Computed values

anti-CdCl2-type Y2C, (0001)-oriented surface, outermost layer Y, subsurface C | r2SCAN+rVV10 | Y surface-atom displacement along the outward normal, referenced to the slab center -0.09 angstrom
Ga27As26N (space group P1), Ga vacancy (VGa), 1a site at (0.52, 0.04, 0.84) | r2SCAN with HSE06 band edges | transition level (+/2-) above Ev 0.47 eV | transition level (+/2-) below Ec 0.60 eV | triple acceptor level (2-/3-) above Ev 0.49 eV | triple acceptor level (2-/3-) below Ec 0.58 eV
luzonite-type In0.75Ga0.25As (space group P-43m), Si atom occupying a Ga lattice site (SiGa) | HSE | donor level (+/0) above Ev 0.58 eV | donor level (+/0) below Ec 0.00 eV
SnB2O3F2 (space group P31m), Sn vacancy (VSn) | r2SCAN+rVV10 with HSE06 band edges (remark: further charges may be stable) | zero-phonon line for electron capture in charge state -1 4.65 eV | lattice relaxation energy for electron capture by the -1 charge state 1.63 eV | mean energy of the phonons coupled to electron capture by a center of charge -1 109 meV | classical energy barrier to non-radiative electron capture by the defect in charge state -1 1.40 eV | PL peak position for radiative electron capture by the -1 charge state 3.02 eV | photoluminescence linewidth at 300 K for recombination of a conduction-band electron with the defect in charge state -1 1.01 eV
SiSe2 (space group I-42d), Si vacancy (VSi) | r2SCAN+rVV10 with HSE06 band edges (remark: further charges may be stable) | 0–0 transition energy for hole capture starting from charge state -1 1.83 eV | structural relaxation energy after a defect of charge -1 captures a hole 0.88 eV | average phonon energy ⟨ħω⟩ for hole trapping at a defect of charge -1 18 meV | lower bound on the HR factor for hole capture at charge -1 48.3 | classical energy barrier for hole capture by multiphonon emission at charge -1 0.25 eV | vertical emission energy for radiative hole capture by the -1 state 0.94 eV
BiTeSe (space group C2/m), (10-1)-oriented surface, outermost layer Te, subsurface Bi, from the bulk band edges | HSE | conduction band minimum below the vacuum level 4.40 eV
GaAs, O atom occupying an As lattice site neighboring a Cu atom occupying a Ga lattice site (OAs–CuGa) | HSE | binding energy Eb (Fermi energy at the valence band edge, > 0 is attractive) 0.80 eV | binding energy Eb (Fermi energy at mid-gap, > 0 is attractive) 1.27 eV | binding energy Eb (neutral pair from neutral constituents, > 0 is attractive) 1.84 eV
Rb3Ac2BiS6 (space group C2/m), Mg on Ac's site | HSE | transition level (+/-) above Ev 1.03 eV | transition level (+/-) below Ec 2.72 eV
CsAuTe (space group Pmma), (001)-oriented surface, outermost layer CsTe, subsurface 2 Au, from the bulk band edges | r2SCAN+rVV10 | conduction band minimum below the vacuum level 2.28 eV
U2O2Cl5 (space group Cmmm) | r2SCAN+U | average volume per atom 26.9 Å³/atom
α-Al2O3, Zn atom occupying an Al lattice site neighboring an Y atom occupying an Al lattice site (ZnAl–YAl) | PBE0 | double donor level (2+/+) above Ev 0.49 eV | donor level (+/0) above Ev 1.05 eV | acceptor level (0/-) above Ev 1.64 eV
MgNbF6 (space group C2/m), (100) surface, ending in half a plane of F over 2 F and MgNb, from the bulk band edges | HSE | E_vac − E_VBM 6.43 eV
NaVO2F2 (space group P2_1), Cl atom occupying an O lattice site (Cl_O), 2a site at (0.22, 0.04, 0.56) | DD-RSH-CAM (remark: further charges may be stable) | donor level (+/0) above Ev 2.40 eV | donor level (+/0) below Ec 3.82 eV
Sr2Sb2O2Se3 (space group C2/m) | r²SCAN | E_form -1.68 eV atom⁻¹
Sr-hardystonite (Sr2ZnSi2O7), O vacancy (VO), Wyckoff 4e, x = 0.36, y = 0.86, z = 0.74 | HSE (remark: further charges may be stable) | transition level (2+/0) above Ev 2.89 eV | transition level (2+/0) below Ec 2.92 eV
α-Si3N4, Al interstitial defect (Al_i) | r2SCAN with HSE06 band edges | number of singly occupied orbitals in the +3 charge state 0.00 | number of singly occupied orbitals in the +2 charge state 1 | number of singly occupied orbitals in the +1 charge state 0.00 | number of singly occupied orbitals in the 0 charge state 1 | number of singly occupied orbitals in the -1 charge state 0.00 | number of singly occupied orbitals in the -2 charge state 1
Ag5(PO4)Se (space group P4/nmm), (101) surface, ending in 2 O over O, from the bulk band edges | r²SCAN | conduction band minimum below the vacuum level 5.02 eV
monoclinic HfO2, H interstitial defect neighboring an Al atom occupying a Hf lattice site (H_i–Al_Hf) | r²SCAN | donor level (+/0) above Ev -0.17 eV | transition level (0/2-) above Ev 3.61 eV
CePtCd (space group P-62m), (0001) surface, ending in Ce3Pt over Pt2Cd3 | r²SCAN | work function 3.09 eV
Yb-123 (Ba2YbCu3O7), (011)-oriented surface, outermost layer half a layer of O, subsurface O and Cu | r²SCAN | mean of the two principal surface stresses (tension positive) 1.8 N/m
Sr2RhO4 (space group I4_1/acd), (001)-oriented surface, outermost layer O, subsurface Sr | r²SCAN | magnetization integrated within the sphere around each topmost Rh atom 0.52 μ_B
MgZn2Te3 (space group Cc), Zn vacancy, site 4a at 0.0 0.25 0.5, in the growth that favours it most | r2SCAN+rVV10 with HSE06 band edges (remark: further charges may be stable) | formation energy E_f of the defect with charge +2 for a Fermi level at the top of the valence band 2.05 eV | formation energy E_f of the defect with charge -1 for a Fermi level at the top of the valence band 2.29 eV | formation energy E_f of the defect with charge -2 for a Fermi level at the top of the valence band 3.26 eV
wurtzite GaN (space group P63mc), P on N's site next to Si on Ga's site | HSE (remark: shallow levels aren't counted) | q (only stable state) 1 e
CdZn2Te3 (space group Cc), (101)-oriented surface, outermost layer Te, subsurface CdZn2Te, from the bulk band edges | HSE | conduction band minimum below the vacuum level 3.64 eV